Simulation summary

wurtzite GaN, pair made of Ca at the Ga position and Mn at the Ga position, charge 0, spin 3/2, about Cs symmetry, nucleus: Ga with 4 N at 1.89 to 2.03 Å, 3.3 Å from the atom with the most spin, mean of 2 alike | PBEsol on HSE06 geometries (remark: the isotropic part lacks core polarization) | isotropic hf interaction constant a of ⁶⁹Ga 30.7 MHz | anisotropic part (A∥ − a_iso)/2 of the ⁶⁹Ga hyperfine interaction 1.74 MHz
β-Ga2O3 (C2/m), Nb on Ga's site, charge +1, spin 1/2, on the Ga site with 6 O at a mean 2.00 Å, about Cs symmetry, nucleus: Ga with 4 O at 1.82 to 1.85 Å, 3.35 Å from the atom with the most spin, mean of 2 alike | r2SCAN on HSE06 geometries (remark: the isotropic part lacks core polarization; in a test radical the isotropic part was over 25% off the all-electron value) | isotropic hf interaction constant a of ⁶⁹Ga 77.7 MHz | anisotropic part (A∥ − a_iso)/2 of the ⁶⁹Ga hyperfine interaction 2.42 MHz
zinc blende GaP (F-43m), Sn at the P position, charge +1, spin 1, about C3v symmetry, nucleus: Ga with 3 P at 2.32 to 2.34 Å and 1 Sn at 2.64 Å, 2.64 Å from the atom with the most spin, mean of 3 alike | HSE (remark: the ground state is unsure; the isotropic part lacks core polarization) | isotropic hf interaction constant a of ⁶⁹Ga -1.63 MHz | anisotropic part (A∥ − a_iso)/2 of the ⁶⁹Ga hyperfine interaction 23.6 MHz
rock salt MgO, pair made of Ga at the Mg position and Sc at the Mg position, charge +1, spin 1/2, about C2v symmetry, nucleus: Ga with 4 O at 2.02 to 2.17 Å, part of the defect and with the most spin | PBEsol on HSE06 geometries (remark: this charge is never the stable one; the isotropic part lacks core polarization) | isotropic hf interaction constant a of ⁶⁹Ga 6414 MHz | anisotropic part (A∥ − a_iso)/2 of the ⁶⁹Ga hyperfine interaction 14.8 MHz
cubic GaAs, Cr at the Ga position, charge -1, spin 2, about Cs symmetry, nucleus: Ga with 4 As at 2.43 to 2.47 Å, 3.99 Å from the atom with the most spin, mean of 2 alike | r2SCAN on HSE06 geometries (remark: the isotropic part lacks core polarization; in a test radical the isotropic part was over 25% off the all-electron value) | isotropic hf interaction constant a of ⁶⁹Ga 40.6 MHz | anisotropic part (A∥ − a_iso)/2 of the ⁶⁹Ga hyperfine interaction 0.72 MHz